Mo(110) (clean surface), reaction Mo(PhEt)2 → C16H19Mo* + H* (by C-H scission; Mo(PhEt)2 = bis(ethylbenzene)molybdenum) at a full inhibitor layer of (dimethylamino)trimethylsilane (bound by SiMe3(NMe2) → SiC5H14N* + ½ H2; 2.0 per nm²), 1.54 nm² cell; r2SCAN+rVV10 (remark: not checked against measurements; a structure isn't fully relaxed); energy change of reaction from isolated reactants to adsorbed products -0.78 eV
reaction CHC* → CH* + C* on Ru(0001) precovered with 3.9 CO per nm², 1.02 nm² cell; optB88-vdW//rev-vdW-DF2 (remark: not checked against measurements); ΔE_rxn (species adsorbed separately) -0.18 eV